Computed values

Ca2MgAl6C6 (space group P-31m, trigonal) / hybrid DFT (HSE06) / theoretical Eg 2.0 eV
Na2Rh (space group Fm-3m, cubic) / DFT-PBEsol (remark: without LO-TO splitting) / ω_max(Γ) 169 cm-1
NbAg4 (space group I4/m, tetragonal), biaxial ε∥ = -3%, (001) plane / PET-OMAD-S (machine-learned potential) / minimum optical phonon frequency ω_min at the Γ point (imaginary modes negative) 120.0 cm-1
chalcopyrite AgAlS2, biaxial ε∥ = +1.2%, (110) plane / PET-OMat-S (machine-learned potential) (remark: without LO-TO splitting) / ω_max(Γ) 414 cm-1
CsRbSn2O3 (space group R-3m, rhombohedral), external pressure of 6 GPa / DD-r2SCANH / theoretical Eg 1.8 eV
NaAcSbH (space group P-6m2), +2% uniaxial strain along [0001], other dimensions held / hybrid DFT (HSE06) / theoretical minimum vertical band gap 1.423 eV / energy relative to the unstrained structure 2.503 meV atom⁻¹ / uniaxial normal stress (compression negative) 1.681 GPa
Pb2GeSeTe2 (space group Imm2, orthorhombic) / hybrid DFT (HSE06) / theoretical minimum vertical band gap 0.961 eV
Li2RaPbSe4 (space group I-42m, tetragonal), lattice fixed to that of Li2RaGeSe4 / DFT (r2SCAN) (remark: without LO-TO splitting) / ω_max(Γ) 326 cm-1